Computed values

Formula	Case	Method	Remark	Result
amorphous oxide of In and Ga in the atomic ratio 2:1	In atom (neighbours O at 2.05, 2.12, 2.15 and 2.24 Å; nearest metal Ga at 3.06 Å; 1.89 Å from the defect) with the most spin in its sphere at an O vacancy (charge +1; the missing O was bonded to 4 In; nearest metals In at 1.9 Å, In at 2.1 Å, In at 2.3 Å, In at 2.5 Å and Ga at 3.4 Å)	HSE06 on r²SCAN geometries	a learned potential made the glass; it may ionize in a larger cell; this form is never the stable one in HSE06	Ns↑ − Ns↓ in the atom's PAW sphere 0.054 electrons; l = 1 projected spin population in the atom's PAW augmentation sphere 0.026 electrons; spin-up minus spin-down d occupation in the atom's PAW sphere 0.007 electrons
amorphous Ga2O3	Ga atom (neighbours O at 1.94, 1.96, 1.97, 2.02 and 2.24 Å; H at 1.65 Å; nearest metal Ga at 2.94 Å; 1.65 Å from the defect) at an O vacancy holding one H (charge 0; as H on metal; the missing O was bonded to 3 Ga; nearest metals Ga at 1.7 Å, Ga at 1.8 Å, Ga at 1.9 Å, Ga at 3.3 Å and Ga at 3.3 Å)	LAK on r²SCAN geometries	a learned potential made the glass; this form is never the stable one in HSE06	Ns↑ − Ns↓ in the atom's PAW sphere 0.028 electrons; l = 1 projected spin population in the atom's PAW augmentation sphere 0.026 electrons; spin-up minus spin-down d occupation in the atom's PAW sphere 0.006 electrons
amorphous InGaZnO4 (cooled at 3 K/ps)	O atom (neighbours Ga at 1.83 Å (which has 4 O), Zn at 1.94 Å (4 O), In at 2.14 Å (5 O); H at 2.25 Å; 2.25 Å from the defect) at interstitial H (charge 0; as H on metal; nearest metals Zn at 1.7 Å, Ga at 2.1 Å, Zn at 2.8 Å, Ga at 3.2 Å and In at 3.4 Å)	r2SCAN	a learned potential made the glass; this form is never the stable one in HSE06	Ns↑ − Ns↓ in the atom's PAW sphere 0.009 electrons; l = 1 projected spin population in the atom's PAW augmentation sphere 0.120 electrons
amorphous phase of In-Ga-Zn-O with 1:1:2 cation stoichiometry	O atom (neighbours Ga at 1.87 Å (which has 3 O), Zn at 1.90 Å (3 O), In at 2.11 Å (5 O); 2.89 Å from the defect) at an O vacancy (charge +1; the missing O was bonded to 2 In, 1 Ga and 1 Zn; nearest metals Ga at 1.9 Å, In at 2.1 Å, Zn at 2.5 Å, In at 2.7 Å and Ga at 3.0 Å)	LAK on r²SCAN geometries	a learned potential made the glass; this form is never the stable one in HSE06	Ns↑ − Ns↓ in the atom's PAW sphere 0.006 electrons; l = 1 projected spin population in the atom's PAW augmentation sphere 0.041 electrons
amorphous In-Ga-Zn oxide (In:Ga:Zn = 10:1:1)	O atom (neighbours In at 2.15 Å (which has 5 O), In at 2.16 Å (6 O), In at 2.19 Å (4 O), In at 2.34 Å (6 O); 3.18 Å from the defect) at an O vacancy (charge +1; the missing O was bonded to 4 In; nearest metals In at 2.2 Å, In at 2.2 Å, In at 2.3 Å, In at 2.3 Å and In at 3.4 Å)	LAK on r²SCAN geometries	a learned potential made the glass; it may ionize in a larger cell; this form is never the stable one in HSE06	Ns↑ − Ns↓ in the atom's PAW sphere 0.005 electrons; l = 1 projected spin population in the atom's PAW augmentation sphere 0.042 electrons
amorphous phase of In-Ga-Zn-O with 2:1:2 cation stoichiometry	O atom (neighbours Zn at 1.88 Å (which has 3 O), In at 2.06 Å (4 O), In at 2.13 Å (6 O); 2.95 Å from the defect) at an O vacancy (charge +1; the missing O was bonded to 1 In, 1 Ga and 1 Zn; nearest metals Zn at 1.8 Å, In at 1.9 Å, Ga at 2.4 Å, Zn at 3.0 Å and In at 3.3 Å)	r2SCAN	a learned potential made the glass; this form is never the stable one in HSE06	Ns↑ − Ns↓ in the atom's PAW sphere 0.007 electrons; l = 1 projected spin population in the atom's PAW augmentation sphere 0.093 electrons
amorphous In-Ga-Zn oxide (In:Ga:Zn = 2:3:1)	O atom (neighbours Ga at 1.86 Å (which has 4 O), Ga at 1.91 Å (4 O), Ga at 1.94 Å (3 O); 2.65 Å from the defect) at an O vacancy (charge +1; the missing O was bonded to 2 In and 1 Ga; nearest metals Ga at 1.8 Å, In at 2.5 Å, In at 2.5 Å, Zn at 2.9 Å and Ga at 3.0 Å)	HSE06 on r²SCAN geometries	a learned potential made the glass; it may ionize in a larger cell; this form is never the stable one in HSE06	Ns↑ − Ns↓ in the atom's PAW sphere 0.009 electrons; l = 1 projected spin population in the atom's PAW augmentation sphere 0.038 electrons
amorphous phase of In-Ga-Zn-O with 1:2:1 cation stoichiometry	In atom (neighbours O at 2.13, 2.19, 2.28, 2.43 and 2.61 Å; nearest metal Ga at 2.98 Å; 2.55 Å from the defect) with the most spin in its sphere at an O vacancy holding one H (charge 0; as H on metal; the missing O was bonded to 3 In and 1 Ga; nearest metals Ga at 2.2 Å, In at 2.4 Å, In at 2.5 Å, In at 2.6 Å and Zn at 3.1 Å)	HSE06 on r²SCAN geometries	a learned potential made the glass; it may ionize in a larger cell; this form is never the stable one in HSE06	Ns↑ − Ns↓ in the atom's PAW sphere 0.258 electrons; l = 1 projected spin population in the atom's PAW augmentation sphere 0.050 electrons; spin-up minus spin-down d occupation in the atom's PAW sphere 0.000 electrons
amorphous oxide of Ga and Zn in the atomic ratio 1:5	H atom (neighbours Ga at 1.70 Å (which has 3 O), Ga at 1.73 Å (3 O); nearest O at 2.65 and 2.68 Å) at an O vacancy holding one H (charge 0; as H on metal; the missing O was bonded to 2 Ga and 1 Zn; nearest metals Ga at 1.9 Å, Ga at 2.0 Å, Ga at 2.5 Å, Zn at 2.5 Å and Zn at 3.1 Å)	HSE06 on r²SCAN geometries	a learned potential made the glass; this form is never the stable one in HSE06	Ns↑ − Ns↓ in the atom's PAW sphere 0.005 electrons
amorphous phase of In-Ga-Zn-O with 4:1:1 cation stoichiometry	In atom (neighbours O at 2.07, 2.08, 2.15 and 2.18 Å; nearest metal In at 3.16 Å; 1.89 Å from the defect) with the most spin in its sphere at an O vacancy holding one H (charge 0; as H on metal; the missing O was bonded to 3 In and 1 Ga; nearest metals In at 1.8 Å, In at 1.9 Å, In at 2.5 Å, In at 3.3 Å and In at 3.4 Å)	LAK on r²SCAN geometries	a learned potential made the glass; it may ionize in a larger cell; this form is never the stable one in HSE06	Ns↑ − Ns↓ in the atom's PAW sphere 0.060 electrons; l = 1 projected spin population in the atom's PAW augmentation sphere 0.054 electrons; spin-up minus spin-down d occupation in the atom's PAW sphere 0.009 electrons
amorphous phase of In-Ga-Zn-O with 1:3:6 cation stoichiometry	Zn atom (neighbours O at 1.93, 2.00, 2.15 and 2.17 Å; H at 1.73 Å; nearest metal Ga at 2.74 Å; 1.73 Å from the defect) at an O vacancy holding one H (charge 0; as H on metal; the missing O was bonded to 2 Ga and 1 Zn; nearest metals Ga at 1.8 Å, Zn at 2.0 Å, Ga at 2.4 Å, Zn at 2.5 Å and Zn at 3.1 Å)	HSE06 on r²SCAN geometries	a learned potential made the glass; it may ionize in a larger cell; this form is never the stable one in HSE06	Ns↑ − Ns↓ in the atom's PAW sphere 0.017 electrons; l = 1 projected spin population in the atom's PAW augmentation sphere 0.017 electrons; spin-up minus spin-down d occupation in the atom's PAW sphere 0.009 electrons
amorphous phase of In-Ga-Zn-O with 1:3:2 cation stoichiometry	Ga atom (neighbours O at 1.83, 1.90 and 1.90 Å; nearest metal Ga at 2.99 Å; 1.69 Å from the defect) with the most spin in its sphere at an O vacancy (charge +1; the missing O was bonded to 3 Ga; nearest metals Ga at 1.7 Å, Ga at 1.7 Å, Zn at 3.1 Å, Ga at 3.3 Å and Zn at 3.3 Å)	HSE06 on r²SCAN geometries	a learned potential made the glass; this form is never the stable one in HSE06	Ns↑ − Ns↓ in the atom's PAW sphere 0.104 electrons; l = 1 projected spin population in the atom's PAW augmentation sphere 0.107 electrons; spin-up minus spin-down d occupation in the atom's PAW sphere 0.010 electrons
amorphous In-Ga-Zn oxide (In:Ga:Zn = 2:1:1)	In atom (neighbours O at 2.09, 2.10, 2.16, 2.19 and 2.23 Å; nearest metal In at 3.12 Å; 4.32 Å from the defect) at an O vacancy (charge +1; the missing O was bonded to 3 In; nearest metals In at 1.8 Å, In at 2.1 Å, In at 2.3 Å, In at 3.1 Å and Ga at 3.3 Å)	r2SCAN	a learned potential made the glass; it may ionize in a larger cell; this form is never the stable one in HSE06	Ns↑ − Ns↓ in the atom's PAW sphere 0.006 electrons; l = 1 projected spin population in the atom's PAW augmentation sphere 0.002 electrons; spin-up minus spin-down d occupation in the atom's PAW sphere 0.000 electrons
amorphous phase of In-Ga-Zn-O with 2:1:3 cation stoichiometry	In atom (neighbours O at 2.11, 2.13, 2.16 and 2.18 Å; nearest metal Zn at 3.03 Å; 5.76 Å from the defect) at an O vacancy (charge +1; the missing O was bonded to 2 In, 1 Ga and 1 Zn; nearest metals In at 2.4 Å, In at 2.4 Å, Zn at 2.5 Å, Ga at 2.7 Å and Ga at 3.2 Å)	LAK on r²SCAN geometries	a learned potential made the glass; it may ionize in a larger cell; this form is never the stable one in HSE06	Ns↑ − Ns↓ in the atom's PAW sphere 0.056 electrons; l = 1 projected spin population in the atom's PAW augmentation sphere 0.046 electrons; spin-up minus spin-down d occupation in the atom's PAW sphere 0.010 electrons
amorphous phase of In-Ga-Zn-O with 5:1:6 cation stoichiometry	In atom (neighbours O at 2.08, 2.12, 2.13, 2.18 and 2.20 Å; nearest metal Zn at 3.04 Å; 4.82 Å from the defect) at an O vacancy (charge +1; the missing O was bonded to 2 In and 2 Zn; nearest metals In at 2.0 Å, Zn at 2.1 Å, In at 2.2 Å, Zn at 2.6 Å and Ga at 3.6 Å)	HSE06 on r²SCAN geometries	a learned potential made the glass; this form is never the stable one in HSE06	Ns↑ − Ns↓ in the atom's PAW sphere 0.001 electrons; l = 1 projected spin population in the atom's PAW augmentation sphere 0.001 electrons; spin-up minus spin-down d occupation in the atom's PAW sphere 0.000 electrons
amorphous oxide of Ga and Zn in the atomic ratio 2:1	H atom (neighbours Zn at 1.68 Å (which has 3 O); nearest O at 2.55 and 2.87 Å) with the most spin in its sphere at interstitial H (charge 0; as H on metal; nearest metals Zn at 1.7 Å, Zn at 2.8 Å, Ga at 3.2 Å, Ga at 3.3 Å and Ga at 3.4 Å)	r2SCAN	a learned potential made the glass; this form is never the stable one in HSE06	Ns↑ − Ns↓ in the atom's PAW sphere 0.253 electrons
amorphous Ga-Zn oxide (Ga:Zn = 5:1)	H atom (neighbours Ga at 1.68 Å (which has 4 O), Zn at 1.82 Å (4 O); nearest O at 2.50 and 2.60 Å) at an O vacancy holding one H (charge 0; as H on metal; the missing O was bonded to 2 Ga and 1 Zn; nearest metals Ga at 1.9 Å, Ga at 2.0 Å, Zn at 2.3 Å, Ga at 3.2 Å and Ga at 3.3 Å)	HSE06 on r²SCAN geometries	a learned potential made the glass; it may ionize in a larger cell; this form is never the stable one in HSE06	Ns↑ − Ns↓ in the atom's PAW sphere 0.017 electrons
amorphous phase of In-Ga-Zn-O with 4:2:3 cation stoichiometry	In atom (neighbours O at 2.14, 2.16, 2.17, 2.21, 2.24 and 2.33 Å; nearest metal Zn at 3.15 Å; 2.84 Å from the defect) at interstitial H (charge 0; as H on metal; nearest metals Zn at 1.8 Å, Ga at 2.6 Å, Zn at 2.8 Å, In at 2.8 Å and In at 3.1 Å)	HSE06 on r²SCAN geometries	a learned potential made the glass; the structure isn't a minimum in HSE06; this form is never the stable one in HSE06	Ns↑ − Ns↓ in the atom's PAW sphere -0.002 electrons; l = 1 projected spin population in the atom's PAW augmentation sphere -0.002 electrons; spin-up minus spin-down d occupation in the atom's PAW sphere 0.000 electrons
amorphous phase of In-Ga-Zn-O with 3:1:1 cation stoichiometry	In atom (neighbours O at 2.14, 2.16, 2.19, 2.22, 2.26 and 2.27 Å; nearest metal In at 3.04 Å; 3.77 Å from the defect) at an O vacancy holding one H (charge 0; as H on metal; the missing O was bonded to 3 In; nearest metals In at 2.0 Å, In at 2.1 Å, In at 2.1 Å, Ga at 3.5 Å and In at 3.8 Å)	LAK on r²SCAN geometries	a learned potential made the glass; it may ionize in a larger cell; this form is never the stable one in HSE06	Ns↑ − Ns↓ in the atom's PAW sphere 0.003 electrons; l = 1 projected spin population in the atom's PAW augmentation sphere 0.001 electrons; spin-up minus spin-down d occupation in the atom's PAW sphere 0.001 electrons
amorphous oxide of In and Zn in the atomic ratio 2:1	O atom (neighbours Zn at 1.98 Å (which has 5 O), Zn at 2.02 Å (4 O), In at 2.14 Å (5 O); 2.31 Å from the defect) at interstitial H (charge 0; as H on metal; nearest metals Zn at 1.7 Å, Zn at 2.4 Å, In at 2.8 Å, In at 3.1 Å and Zn at 3.2 Å)	LAK on r²SCAN geometries	a learned potential made the glass; the structure isn't a minimum in HSE06; this form is never the stable one in HSE06	Ns↑ − Ns↓ in the atom's PAW sphere 0.007 electrons; l = 1 projected spin population in the atom's PAW augmentation sphere 0.153 electrons
amorphous oxide of In and Zn in the atomic ratio 1:3	O atom (neighbours Zn at 1.93 Å (which has 4 O), Zn at 2.02 Å (4 O), Zn at 2.04 Å (4 O), Zn at 2.20 Å (4 O); H at 2.30 Å; 2.3 Å from the defect) with the most spin in its sphere at an O vacancy holding two H (charge +1; as two H on metals; the missing O was bonded to 4 Zn; nearest metals Zn at 1.7 Å, Zn at 2.0 Å, Zn at 2.5 Å, Zn at 3.2 Å and Zn at 3.5 Å)	LAK on r²SCAN geometries	a learned potential made the glass; the structure isn't a minimum in HSE06; this form is never the stable one in HSE06	Ns↑ − Ns↓ in the atom's PAW sphere 0.005 electrons; l = 1 projected spin population in the atom's PAW augmentation sphere 0.189 electrons
amorphous phase of In-Ga-Zn-O with 3:2:1 cation stoichiometry	O atom (neighbours Ga at 1.83 Å (which has 4 O), In at 2.09 Å (4 O), In at 2.12 Å (5 O); 2.57 Å from the defect) at an O vacancy holding one H (charge 0; as H on metal; the missing O was bonded to 3 In; nearest metals In at 2.0 Å, In at 2.3 Å, In at 2.5 Å, In at 3.0 Å and In at 3.5 Å)	LAK on r²SCAN geometries	a learned potential made the glass; it may ionize in a larger cell; this form is never the stable one in HSE06	Ns↑ − Ns↓ in the atom's PAW sphere 0.005 electrons; l = 1 projected spin population in the atom's PAW augmentation sphere 0.035 electrons
amorphous In-Ga oxide (In:Ga = 3:1)	In atom (neighbours O at 2.11, 2.13, 2.16, 2.23 and 2.26 Å; nearest metal In at 3.24 Å; 2.22 Å from the defect) with the most spin in its sphere at an O vacancy (charge +1; the missing O was bonded to 4 In; nearest metals In at 2.2 Å, In at 2.3 Å, In at 2.3 Å, In at 2.4 Å and In at 3.6 Å)	r2SCAN	a learned potential made the glass; it may ionize in a larger cell; this form is never the stable one in HSE06	Ns↑ − Ns↓ in the atom's PAW sphere 0.032 electrons; l = 1 projected spin population in the atom's PAW augmentation sphere 0.023 electrons; spin-up minus spin-down d occupation in the atom's PAW sphere 0.006 electrons
amorphous oxide of Ga and Zn in the atomic ratio 1:1	Zn atom (neighbours O at 1.88, 1.90, 2.05 and 2.23 Å; nearest metal Zn at 3.01 Å; 3.4 Å from the defect) at an O vacancy holding one H (charge 0; as H on metal; the missing O was bonded to 2 Ga and 1 Zn; nearest metals Zn at 1.8 Å, Ga at 1.9 Å, Zn at 2.5 Å, Ga at 2.8 Å and Ga at 3.3 Å)	LAK on r²SCAN geometries	a learned potential made the glass; this form is never the stable one in HSE06	Ns↑ − Ns↓ in the atom's PAW sphere 0.002 electrons; l = 1 projected spin population in the atom's PAW augmentation sphere 0.001 electrons; spin-up minus spin-down d occupation in the atom's PAW sphere 0.002 electrons
amorphous oxide of In and Zn in the atomic ratio 1:2	O atom (neighbours Zn at 1.90 Å (which has 4 O), Zn at 1.98 Å (3 O), Zn at 2.01 Å (4 O), In at 2.36 Å (6 O); 3.77 Å from the defect) at an O vacancy holding one H (charge 0; as H on metal; the missing O was bonded to 1 In and 3 Zn; nearest metals Zn at 2.0 Å, Zn at 2.2 Å, Zn at 2.3 Å, In at 2.4 Å and Zn at 2.7 Å)	HSE06 on r²SCAN geometries	a learned potential made the glass; it may ionize in a larger cell; this form is never the stable one in HSE06	Ns↑ − Ns↓ in the atom's PAW sphere 0.007 electrons; l = 1 projected spin population in the atom's PAW augmentation sphere 0.060 electrons
amorphous phase of In-Ga-Zn-O with 1:1:4 cation stoichiometry	Zn atom (neighbours O at 1.94, 1.99 and 2.09 Å; H at 1.80 and 1.95 Å; nearest metal Zn at 2.96 Å; 1.8 Å from the defect) at an O vacancy holding two H (charge +1; as two H on metals; the missing O was bonded to 2 In and 2 Zn; nearest metals Zn at 2.0 Å, In at 2.0 Å, Zn at 2.2 Å, In at 2.9 Å and Ga at 3.0 Å)	r2SCAN	a learned potential made the glass; the structure isn't a minimum in HSE06; this form is never the stable one in HSE06	Ns↑ − Ns↓ in the atom's PAW sphere -0.007 electrons; l = 1 projected spin population in the atom's PAW augmentation sphere -0.002 electrons; spin-up minus spin-down d occupation in the atom's PAW sphere 0.053 electrons
amorphous oxide of In and Zn in the atomic ratio 5:1	In atom (neighbours O at 2.09, 2.13, 2.14, 2.20, 2.26 and 2.47 Å; nearest metal In at 3.01 Å; 3.71 Å from the defect) at interstitial H (charge 0; as H on metal; nearest metals In at 2.0 Å, In at 2.1 Å, Zn at 3.1 Å, In at 3.2 Å and In at 3.5 Å)	HSE06 on r²SCAN geometries	a learned potential made the glass; the structure isn't a minimum in HSE06; this form is never the stable one in HSE06	Ns↑ − Ns↓ in the atom's PAW sphere -0.003 electrons; l = 1 projected spin population in the atom's PAW augmentation sphere -0.001 electrons; spin-up minus spin-down d occupation in the atom's PAW sphere 0.002 electrons
amorphous oxide of Ga and Zn in the atomic ratio 1:2	Zn atom (neighbours O at 2.04, 2.05, 2.07, 2.19 and 2.20 Å; nearest metal Ga at 2.84 Å; 4.2 Å from the defect) at an O vacancy (charge +1; the missing O was bonded to 2 Ga and 2 Zn; nearest metals Zn at 1.7 Å, Ga at 1.8 Å, Ga at 2.2 Å, Zn at 2.9 Å and Ga at 3.6 Å)	LAK on r²SCAN geometries	a learned potential made the glass; this form is never the stable one in HSE06	Ns↑ − Ns↓ in the atom's PAW sphere 0.003 electrons; l = 1 projected spin population in the atom's PAW augmentation sphere 0.000 electrons; spin-up minus spin-down d occupation in the atom's PAW sphere 0.001 electrons
amorphous oxide of In and Ga in the atomic ratio 1:1	Ga atom (neighbours O at 1.81, 1.82 and 1.87 Å; nearest metal Ga at 3.12 Å; 1.87 Å from the defect) at an O vacancy (charge +1; the missing O was bonded to 1 In and 2 Ga; nearest metals Ga at 1.8 Å, Ga at 1.9 Å, In at 2.3 Å, In at 3.5 Å and Ga at 3.6 Å)	LAK on r²SCAN geometries	a learned potential made the glass; this form is never the stable one in HSE06	Ns↑ − Ns↓ in the atom's PAW sphere 0.026 electrons; l = 1 projected spin population in the atom's PAW augmentation sphere 0.045 electrons; spin-up minus spin-down d occupation in the atom's PAW sphere 0.013 electrons
amorphous oxide of In and Ga in the atomic ratio 1:2	In atom (neighbours O at 2.07, 2.08, 2.12, 2.14 and 2.39 Å; nearest metal Ga at 3.14 Å; 5.3 Å from the defect) at an O vacancy (charge +1; the missing O was bonded to 1 In and 2 Ga; nearest metals Ga at 1.7 Å, In at 1.9 Å, Ga at 2.3 Å, In at 2.7 Å and Ga at 3.5 Å)	HSE06 on r²SCAN geometries	a learned potential made the glass; this form is never the stable one in HSE06	Ns↑ − Ns↓ in the atom's PAW sphere 0.002 electrons; l = 1 projected spin population in the atom's PAW augmentation sphere 0.001 electrons; spin-up minus spin-down d occupation in the atom's PAW sphere 0.000 electrons
amorphous oxide of In and Ga in the atomic ratio 1:5	O atom (neighbours Ga at 1.81 Å (which has 4 O), Ga at 1.85 Å (4 O), In at 2.15 Å (5 O); 2.57 Å from the defect) at interstitial H (charge 0; as H on metal; nearest metals Ga at 2.2 Å, Ga at 2.9 Å, In at 3.1 Å, Ga at 3.3 Å and Ga at 3.3 Å)	LAK on r²SCAN geometries	a learned potential made the glass; the structure isn't a minimum in HSE06; this form is never the stable one in HSE06	Ns↑ − Ns↓ in the atom's PAW sphere 0.003 electrons; l = 1 projected spin population in the atom's PAW augmentation sphere 0.044 electrons